Ni3Sn [P63/mmc] | TM | DOS near E_F (about ±0.4 eV): 0.848 states/eV per atom
NiPd2Sc3 [P4/mmm], cobalt-on-palladium substitution (Co_Pd), 1 in 8 | HSE06 | DOS near E_F (about ±0.4 eV): 0.512 states/eV per atom
GaRh2V [I4/mmm], neutral vanadium vacancy (Vac_V), 32-atom cell | PBEsol | DOS near E_F (about ±0.4 eV): 0.774 states/eV per atom | total spin magnetic moment of the cell: 0.000 Bohr magnetons | largest local magnetic moment (spin contribution): 0.000 Bohr magnetons
NbTaHfC3 [P3m1] | PBEsol | DOS near E_F (about ±0.4 eV): 0.409 states/eV per atom
NbRu2Al [Fm-3m], Li substituting for Al, 1 in 8 | r2SCAN | DOS near E_F (about ±0.4 eV): 0.350 states/eV per atom
HgMnSe2 [P63/mmc], neutral selenium vacancy (V_Se), 32-atom cell | PBEsol | DOS near E_F (about ±0.4 eV): 0.502 states/eV per atom | electron spin polarization in an energy window around E_F: -27.38 % | total spin magnetic moment of the cell: 22.53 Bohr magnetons | largest local magnetic moment (spin contribution): 2.965 Bohr magnetons
Sr4Ca3Au2 [C2/m] | HSE06 | DOS near E_F (about ±0.4 eV): 0.752 states/eV per atom
Sn2InSb3 [I4/mmm] | LDA (remark: doubtful) | DOS near E_F (about ±0.4 eV): 0.499 states/eV per atom
FeMn3Si4 [R3], neutral silicon vacancy (V_Si) (next to 1 Fe, 6 Mn and 6 Si), 32-atom cell | LDA | DOS near E_F (about ±0.4 eV): 1.012 states/eV per atom | electron spin polarization in an energy window around E_F: -15.20 % | total spin magnetic moment of the cell: 13.32 Bohr magnetons | largest local magnetic moment (spin contribution): 1.302 Bohr magnetons
Rh5AuIn4 [P4/mmm], Pd substituting for Rh (next to 8 In and 6 Rh), 1 in 20 | PBEsol | DOS near E_F (about ±0.4 eV): 0.565 states/eV per atom
Cu3AgCo [R3m] | PBEsol | DOS near E_F (about ±0.4 eV): 0.610 states/eV per atom | electron spin polarization in an energy window around E_F: -47.76 % | largest local magnetic moment (spin contribution): 1.586 Bohr magnetons
Ni3PdB2 [Fmm2] | WC | DOS near E_F (about ±0.4 eV): 0.608 states/eV per atom
Ag2AuCa4 [R-3m], neutral carbon at an interstitial site (C_i), 28-atom cell | HSE06 | DOS near E_F (about ±0.4 eV): 0.498 states/eV per atom
InAu5Mn [P4/mmm], magnesium-on-indium substitution (Mg_In), 1 in 4 | r2SCAN+rVV10 | DOS near E_F (about ±0.4 eV): 0.372 states/eV per atom | electron spin polarization in an energy window around E_F: -15.12 % | total spin magnetic moment of the cell: 18.44 Bohr magnetons | largest local magnetic moment (spin contribution): 4.458 Bohr magnetons
Sr3Ru4Sn4 [I-42m], neutral Sn vacancy, 33-atom cell | r2SCAN | DOS near E_F (about ±0.4 eV): 0.679 states/eV per atom
InMgZnNb3 [I4/mmm] | MGGAC | DOS near E_F (about ±0.4 eV): 0.434 states/eV per atom